Computed values

According to SCAN, the GeSnSTe(11-20) surface in R3m (8.3 Å film) has an ionization potential (IP) of 4.99 eV.

At the DFT-PBE level, the (010) surface of dicadmium stannate (Cd2SnO4) in Pbam (9.9 Å film) shows an ionization potential (IP) of 5.90 eV.

According to DFT (LDA), a nanosheet of r-boron nitride in R3m (4 layers) (remark: doubtful) has an ionization potential (IP) of 6.14 eV.

According to DFT (LDA), a neutral Se vacancy in a sheet of MoSe2 (36-atom cell) has an ionization potential (IP) of 5.78 eV.

At the DFT (LDA) level, a nanosheet of PbGeO2 in Pc (2 layers) shows an ionization potential (IP) of 4.78 eV.

At the DFT-PBEsol level, the (110) surface of beta-cristobalite SiO2 in I-42d (8.8 Å film) shows an ionization potential (IP) of 8.18 eV. When SiO2 (amorphous) is measured, the ionisation energy is 9.4 eV.

According to WC, the (010) surface of marcasite-type OsP2 in Pnnm (14.7 Å film) has an ionization potential (IP) of 5.42 eV.

According to DFT-PBE, the (001) surface of rock-salt MgS in Fm-3m (12.9 Å film) has an ionization potential (IP) of 5.49 eV.

According to DFT-PBEsol, the (110) surface of YScN2 in P4/mmm (7.0 Å film) has an ionization potential (IP) of 3.18 eV.

At the DFT-PBE level, the (001) surface of monoclinic ZrO2 in P21/c (5.3 Å film) (remark: doubtful: the cells may differ in a second way, such as a distortion that only some of them made, so their differences needn't come from the stated change) shows an ionization potential (IP) of 7.03 eV.

At the WC level, a nanosheet of MnPtSeS3 (remark: doubtful) shows an ionization potential (IP) of 6.13 eV.

According to PBE+D3(BJ), a (100)-oriented film of Mg2Ge3O8 (about 10 Å thick (on the ordered crystal's own axes), with Zn for the outermost Mg) has an ionization potential (IP) of 6.78 eV.